* YCuSnS3 [P21/m], +3% biaxial strain in the (001) plane: PET-OMAD-S (machine-learned potential) volume per atom 21.4 Å³ per atom
* BaAgSeF [P4/nmm]: r2SCAN heat of formation -2.29 eV atom⁻¹
* trigonal MoSeTe [P3m1, trigonal]: PBEsol calculated band gap 0.00 eV
* tetragonal Co2LiSbSe4 [I-42m, tetragonal], (001) in-plane biaxial strain of -1.5%: WC average DOS within approximately ±0.2 eV of the Fermi level 0.872 states/eV per atom
* hexagonal Mo3TaSe8 [P-6m2, hexagonal], (0001)-plane biaxial strain: +1.6%, cell clamped out of plane: GFN1-xTB (tight binding) (remark: doubtful: it relaxed to a cell whose proportions differ from the given one's by over 8%) average DOS within approximately ±0.4 eV of the Fermi level 0.340 states/eV per atom, E(ε) − E(0) 5.134 meV per atom, ⟨σ_∥⟩ (tension positive) 2.453 GPa
* orthorhombic CO2 [Pbcn, orthorhombic], 3 GPa: HSE06+BSE electron–hole binding energy of the lowest direct excitonic state 4.033 eV, n at 589 nm including e–h interaction 1.589 [measured: CO2 (solid, Pa-3) at ambient pressure: refractive index = 1.41 (at 589 nm)]
* monoclinic Mo3VS7Se [Cm, monoclinic]: optB88-vdW average DOS within approximately ±0.4 eV of the Fermi level 0.310 states/eV per atom
* rhombohedral B5AlN4P2 [R3, rhombohedral], (0001) in-plane biaxial strain of +1%: GFN1-xTB (tight binding) hole conductivity effective mass (directional harmonic mean) 0.626 mₑ, E(ε) − E(0) 2.703 meV per atom, ⟨σ_∥⟩ (tension positive) 4.574 GPa